Computed values

Crystal	Space group	System	measured	Theory	Remark	Result
ZrSnH4	R-3m	-	-	PBEsol	-	density of states at the Fermi level 0.317 states/eV per atom
YScO₃	R32	-	-	PBEsol	doubtful	m_h* (harmonic average over directions) 1.870 mₑ
AgFeNdSi₃	P6̄m2	-	-	PBE	-	magnetic moment 0.57 μB/atom
Ga₆PAs₅	Cm	-0.75% (001) biaxial strain	-	GFN1-xTB (tight binding)	-	volume per atom 23.5 Å³ per atom
In₅P₂Sb₃	R3m	(112̄0) biaxial strain, ε_∥ = -2.25%, ε_⊥ = 0	-	PET-MAD-S 1.6+D3(BJ) (machine-learned potential)	-	elastic strain energy 12.33 meV/atom; half-trace of the in-plane stress tensor (compression negative) -3.019 GPa
CdZn4S5	P3m1	-1% biaxial strain in the (0001) plane	-	PBEsol	-	volume per atom 20.0 Å³ per atom
NaH	Fm-3m	-	formation enthalpy -56.41 kJ/mol (298 K)	WC	-	ΔE_f -0.21 eV per atom
ZrSe₂	P3̄m1	-	-	PET-OMAD-S+D3(BJ) (machine-learned potential)	-	second-order elastic constant C44 26.62 GPa; ν (Hill average) 0.206
SiGe₅N₈	R3̄m	-	-	PBE	-	electron band mass 0.19 mₑ
Co3Al	Pmmn	-	-	LDA	-	electronic density of states near the Fermi level (within about 0.2 eV) 1.323 states/eV per atom; spin polarization near the Fermi level -55.73 %; max. atomic spin moment m_s 1.175 Bohr magnetons
MgH₄ZnO₄	P2/m	-	-	PBE+D4	-	calculated energy band gap 2.94 eV
CdAuSb	F4̄3m	+2.4% uniaxial deformation along [001]	-	PBE	-	volume per atom 24.9 Å³ per atom